Simulation summary

- Sr2Ca2SiGe (space group Imma): PBEsol length of lattice vector a 6.906 Å, lattice constant b 6.906 Å, c lattice constant 15.40 Å, ρ 3.221 g/cm³, average nearest-neighbor distance ⟨d_NN⟩ 3.046 Å
- InGa6P7 (space group I-4m2): HSE06 length of lattice vector a 3.898 Å, c lattice constant 38.75 Å, ρ 4.230 g/cm³, average nearest-neighbor distance ⟨d_NN⟩ 2.380 Å, shortest Ga–neighbor distance in the first coordination shell 2.365 Å, largest Ga–ligand distance in the first coordination shell 2.374 Å
- LaGaO3 (space group Imma): PBEsol length of lattice vector a 5.466 Å, lattice constant b 7.734 Å, c lattice constant 5.531 Å, ρ 7.290 g/cm³, average nearest-neighbor distance ⟨d_NN⟩ 2.054 Å [measured: LaGaO3 (perovskite, Pnma): density = 7.208 g/cm³ (from unit-cell volume)]
- IrB2 (space group Pmmn): r2SCAN length of lattice vector a 3.154 Å, lattice constant b 4.531 Å, c lattice constant 4.022 Å, ρ 12.36 g/cm³, average nearest-neighbor distance ⟨d_NN⟩ 1.925 Å, shortest Ir–neighbor distance in the first coordination shell 2.154 Å